DFT results

When tetragonal Ca₄Au₆In₂AlGa₇ [I4̄2m] is calculated with r²SCAN, the density of states within about 0.4 eV of the Fermi level is 0.376 states/eV per atom and the energy of mixing from Ca2Au3InGa4 and Ca2Au3InAl4 in the P-4m2 structure is -9.349 meV/atom.
We ran GGA-PBEsol on neutral antisite Cu on the Y sublattice in cubic MgYCu₄ [F4̄3m] (calculated in a cell of 24 atoms) and found that its density of states within about 0.4 eV of the Fermi level is 0.470 states/eV per atom.
When monoclinic Pd₅Au₂Zn₂ [C2/m] is calculated with GGA-PBEsol, the density of states within about 0.4 eV of the Fermi level is 0.523 states/eV per atom.
We ran HISS+SOC on monoclinic Hf₃WC₄ [C2/m] and found that its density of states within about 0.4 eV of the Fermi level is 0.148 states/eV per atom.
We ran r²SCAN on a Ga atom occupying a B lattice site in monoclinic Ba₃Pt₇B₂ [C2/m] (1/6 substitution) and found that its density of states within about 0.4 eV of the Fermi level is 0.278 states/eV per atom.
When neutral interstitial C in hexagonal MgZr₃C₂ [P6₃/mmc] (calculated in a cell of 36 atoms) is calculated with HSE, the density of states within about 0.4 eV of the Fermi level is 0.376 states/eV per atom.
When Y substituting for Hf (12-fold site) in Hf5Te4 [I4/m] (6.67% Y) is calculated with r2SCAN+SOC, the density of states within about 0.4 eV of the Fermi level is 0.571 states/eV per atom.
When tetragonal Hf₂Pt₉Sb [P4/mmm] is calculated with r2SCAN+rVV10, the density of states within about 0.4 eV of the Fermi level is 0.377 states/eV per atom.
When Zn substituting for Si (10-fold site) in W3Si4 [I4/mmm] (2.78% Zn) is calculated with rev-vdW-DF2, the density of states within about 0.4 eV of the Fermi level is 0.239 states/eV per atom.
When As substituting for S (site 3 of 4) in TaSn3S8 [C2/m] (1 in 24) is calculated with LDA, the density of states within about 0.4 eV of the Fermi level is 0.193 states/eV per atom.
When neutral antisite Mg on the Sn sublattice in tetragonal MgLaSn [P4/nmm] (calculated in a cell of 24 atoms) is calculated with HSE12s, the density of states within about 0.4 eV of the Fermi level is 0.671 states/eV per atom.
We ran GGA-PBEsol on an Al atom occupying a Ni lattice site in tetragonal MnFeNi₂ [P4/mmm] (1/16 substitution) and found that its density of states within about 0.4 eV of the Fermi level is 1.026 states/eV per atom, its net spin moment of the cell is 0.000 μB and its largest spin moment on one atom is 2.757 μB.